Computed values

compound, symmetry, case, method, remark, result
PtCuAl2, Imm2, on the lattice of NiCuAl2, PBEsol, -, N(E) within ~0.2 eV of EF 0.340 states/eV per atom; Fermi-surface average of vF 7.278 10⁵ m/s
Mg6AuCu3, "Amm2, orthorhombic", -, PBEsol, -, N(E) within ~0.2 eV of EF 0.285 states/eV per atom
Pt2TiS2Se4, "P3m1, trigonal", 1.5 GPa, HSE06+D3(BJ), -, N(E) within ~0.2 eV of EF 0.161 states/eV per atom
Al4Ni2IrRu, "Pmm2, orthorhombic", "biaxial ε∥ = +0.75%, (001) plane", TPSS, "doubtful: the k-mesh, or the interpolation on it, may be too coarse", N(E) within ~0.2 eV of EF 0.432 states/eV per atom
NbWTaC3, "P3m1, trigonal", -, HSE06, -, N(E) within ~0.2 eV of EF 0.309 states/eV per atom
GaCo2Fe, "P4/mmm, tetragonal", -, r2SCAN, -, N(E) within ~0.2 eV of EF 0.407 states/eV per atom; Fermi-surface average of vF 3.893 10⁵ m/s; near-EF spin polarization -2.16 %; maximum atom-resolved spin moment 2.992 μB; orbital magnetic moment μL of the most magnetic species 0.039 μB
Pt3Fe, "R-3m, rhombohedral", -, r2SCAN, -, N(E) within ~0.2 eV of EF 0.839 states/eV per atom; Fermi-surface average of vF 4.857 10⁵ m/s; near-EF spin polarization -20.43 %; Voigt–Reuss–Hill shear modulus 77.57 GPa; VRH-averaged elastic modulus E 210.1 GPa; C11 380.8 GPa
Pd6Co, C2/m, on the lattice of Pd6Pt, PBEsol, -, N(E) within ~0.2 eV of EF 1.402 states/eV per atom; near-EF spin polarization -54.38 %; maximum atom-resolved spin moment 2.220 μB